We ran r²SCAN+rVV10 on KSO2Br (Pmmn) and found that its number of 2p electrons per oxygen atom in filled states is 4.7 and its band center ε_2p − E_VBM of occupied O states is -4.20 eV.

When Ca2AgAu6 (P-3m1) is calculated with r2SCAN meta-GGA, the Ca 3d projected DOS at the Fermi level (states/eV per Ca atom) is 0.35, the Ag 4d projected DOS at the Fermi level (states/eV per Ag atom) is 0.076 and the Au 5d projected DOS at the Fermi level (states/eV per Au atom) is 0.13.

When AcScTeO6 (P312) is calculated with r2SCAN meta-GGA, the V/N is 15 A^3/atom.

We ran r2SCAN meta-GGA on Y5MgIn6 (Immm) and found that its ⟨V_Bader⟩(Y) is 18.5 Å^3, its ⟨V_Bader⟩(Mg) is 9.5 Å^3 and its ⟨V_Bader⟩(In) is 34.6 Å^3.

We ran r2SCAN meta-GGA on V6CS2 (C2/m) and found that its C44 is 116 GPa, its C55 is 118 GPa, its C66 is 131 GPa, its C15 is 15.5 GPa, its C25 is 3.0 GPa and its C35 is -9.8 GPa.

We ran r2SCAN meta-GGA on La6Ag5Sb (Immm) and found that its worst-axis resistivity scaling figure of merit ρ0 × λ is 26.5 ×10⁻¹⁶ Ω m² and its current spin polarisation P is -7 %.

When Cs3Bi2PuTe6 (C2/m) is calculated with r²SCAN+rVV10, the magnetic moment is 0.4 μ_B/atom.

When BaAuZnSn2 (I-4m2) is calculated with r2SCAN meta-GGA, the ⟨V_Bader⟩(Ba) is 27.8 Å^3, the ⟨V_Bader⟩(Au) is 28.0 Å^3, the ⟨V_Bader⟩(Zn) is 19.4 Å^3 and the ⟨V_Bader⟩(Sn) is 28.1 Å^3.

We ran r2SCAN meta-GGA on Rh4Sn3Ge (Pm) and found that its 450 nm reflectance is 47 %, its 550 nm reflectance is 54 %, its 633 nm reflectance is 56 % and its 650 nm reflectance is 57 %.

When the 151Eu Mössbauer spectrum of K4EuGe2Se6 (C2) is calculated with r²SCAN+rVV10, the Eu IS vs. EuF3 is -12.1 mm/s, the electric quadrupole interaction parameter eQV_zz for europium is -3.74 mm/s, the zz component of the Eu electric-field-gradient tensor in its principal axis system is -2.98 ×10²¹ V/m² and the asymmetry parameter η of the Eu EFG tensor is 0.17.

When Co5Rh (Amm2) is calculated with r2SCAN meta-GGA, the site-resolved magnetic moment (Rh) is 0.81 Bohr magnetons.

When Cu2ZrTe2Se (C2/m) is calculated with r2SCAN meta-GGA, the Pugh's ratio B/G is 1.96, the longitudinal wave speed cL is 3.50 km s⁻¹, the speed of sound (transverse waves) is 1.93 km s⁻¹, the average speed of sound is 2.15 km s⁻¹, the characteristic Debye temperature Θ is 221 K and the κ_min is 0.49 W m⁻¹ K⁻¹.

We ran r2SCAN meta-GGA on MgPd2Au (P4/mmm) and found that its avg. Bader charge (Mg) is 1.63 e, its avg. Bader charge (Pd) is -0.49 e and its avg. Bader charge (Au) is -0.65 e.

We ran r²SCAN+U on YCrUO6 (P-31c) and found that its effective mass of holes in the a–b plane is 12 m₀ and its effective mass of holes in the c direction is 9.0 m₀.

When RbAgPdCl6 (P312) is calculated with r²SCAN+rVV10, the avg. Bader charge (Rb) is 0.89 e, the avg. Bader charge (Ag) is 0.66 e, the avg. Bader charge (Pd) is 1.06 e and the avg. Bader charge (Cl) is -0.43 e.

We ran r2SCAN meta-GGA on La2ZnGe3 (Fmmm) and found that its position of the reflectivity dip is 450 nm and its reflectivity at the bottom of the spectral dip is 42 %.